DFT results

compound	symmetry	case	functional	remark	result
L12 MnNi3	Pm-3m	(111) surface, 8.1 Å film	DFT (LDA)	-	density of states within about 0.2 eV of the Fermi energy 1.122 states/eV per atom; spin polarisation near the Fermi level -24.32 %; largest on-site spin moment 3.818 μ_B
CoPtNi	I4mm	(110) surface, 5.6 Å film	DFT (r2SCAN)	-	density of states within about 0.2 eV of the Fermi energy 1.000 states/eV per atom; spin polarisation near the Fermi level -68.54 %; largest on-site spin moment 2.197 μ_B
copper antimonide (Cu2Sb)	P4/nmm	(001) slab, t_film = 6.2 Å	DFT (PBE)	doubtful	density of states within about 0.2 eV of the Fermi energy 0.375 states/eV per atom
RuPt intermetallic	P-6m2	-	DFT (r2SCAN)	-	density of states within about 0.2 eV of the Fermi energy 1.327 states/eV per atom; average electron speed at the Fermi level 3.700 10⁵ m/s
WMo2	P-3m1	(0001) surface, 5.4 Å film	r2SCAN+rVV10	-	density of states within about 0.2 eV of the Fermi energy 1.020 states/eV per atom
1T-TiSe2	-	-	PBE+D3(BJ)	-	density of states within about 0.2 eV of the Fermi energy 0.310 states/eV per atom; average electron speed at the Fermi level 4.195 10⁵ m/s
iron nickel boride (FeNiB2)	Pmn2_1	-	DFT (LDA)	doubtful	density of states within about 0.2 eV of the Fermi energy 0.365 states/eV per atom
titanium chromium nitride (Ti3Cr2N5)	C2/m	-	DFT (PBEsol)	-	density of states within about 0.2 eV of the Fermi energy 0.310 states/eV per atom; spin polarisation near the Fermi level -47.40 %; largest on-site spin moment 1.742 μ_B
LiAg2Cd intermetallic	Fm-3m	(110) slab, t_film = 11.7 Å	r2SCAN+D3(BJ)	doubtful	density of states within about 0.2 eV of the Fermi energy 0.322 states/eV per atom
RhSi	P21/c	(010) surface, 9.2 Å film	PW91	-	density of states within about 0.2 eV of the Fermi energy 0.311 states/eV per atom
Ti2NbCN2	Immm	-	WC	-	density of states within about 0.2 eV of the Fermi energy 0.368 states/eV per atom
D0a Cu3Al	-	-	DFT (r2SCAN)	-	density of states within about 0.2 eV of the Fermi energy 0.307 states/eV per atom
NiTi intermetallic	-	(010)-cut slab, around 10 Å in thickness	rev-vdW-DF2	-	density of states within about 0.2 eV of the Fermi energy 1.027 states/eV per atom
W2Mo intermetallic	Fmmm	(010) slab, t_film = 8.9 Å	DFT (LDA)	-	density of states within about 0.2 eV of the Fermi energy 0.853 states/eV per atom
cubic ZrN	-	-	DFT (PBE)	-	density of states within about 0.2 eV of the Fermi energy 0.328 states/eV per atom; average electron speed at the Fermi level 10.30 10⁵ m/s
eta-AuSn4(001)	Ccce	t_film = 9.8 Å	DFT (PBEsol)	-	density of states within about 0.2 eV of the Fermi energy 0.450 states/eV per atom